MgZnSi2O6 (C2/c), (110) surface, 12.9 Å film; HSE12; valence band maximum below the vacuum level: 8.4 eV
Al6PAs5 (Cm), (010) surface, 18.0 Å film; PBEsol; valence band maximum below the vacuum level: 5.4 eV
BiAsSe3, neutral selenium vacancy (V_Se) (next to 3 Bi) in a sheet, 45-atom cell; SCAN+rVV10 (remark: doubtful); valence band maximum below the vacuum level: 5.6 eV
InGa3TeSe3 (Cm), sheet, 1 layer; LDA (remark: doubtful); valence band maximum below the vacuum level: 5.4 eV
(1 1 0)-oriented monoclinic Cu2HfS3 surface (C2/m), 3.6 Å film; HSE06; valence band maximum below the vacuum level: 6.2 eV
CdZn2Se3, sheet; LDA; valence band maximum below the vacuum level: 6.0 eV
(1 1 0)-oriented monoclinic Na5H4F surface (C2/m), 9.5 Å film; r2SCAN+D3(BJ)-ATM; valence band maximum below the vacuum level: 4.3 eV
(1 0 0)-oriented orthorhombic ordered Cd0.8Zn0.2S surface (Imm2), 8.1 Å film; BEEF-vdW; valence band maximum below the vacuum level: 6.3 eV
(11-20)-oriented rhombohedral ordered Ba2Si0.5Ge0.5 surface (R-3m), 11.1 Å film; HSE06; valence band maximum below the vacuum level: 2.5 eV
Ba2MgF6, (100) film, about 8 Å thick (on the ordered crystal's own axes), with H for the outermost F; PBEsol; valence band maximum below the vacuum level: 4.7 eV
(0 0 1)-oriented triclinic CuZn2P2O8 surface (P-1), 18.4 Å film; r2SCAN; valence band maximum below the vacuum level: 7.6 eV
(1 0 0)-oriented tetragonal Cd5OS4 surface (I-4m2), 8.1 Å film; HSE06 (remark: doubtful: the cells may differ in a second way, such as a distortion that only some of them made, so their differences needn't come from the stated change); valence band maximum below the vacuum level: 6.4 eV
NaP (sodium monophosphide), slab model of the (001) surface, about 10 Å thick, with K for the outermost Na; r2SCAN; valence band maximum below the vacuum level: 1.6 eV
(0 1 0)-oriented monoclinic TlInF3 surface (C2/m), 8.7 Å film; HISS; valence band maximum below the vacuum level: 6.3 eV
(1 0 0)-oriented tetragonal Cs2SnCl3Br surface (I4mm), 8.2 Å film; HSE06; valence band maximum below the vacuum level: 5.1 eV
CuBiSF2 (Cmcm), (110) surface, 14.7 Å film; PBEsol; valence band maximum below the vacuum level: 5.5 eV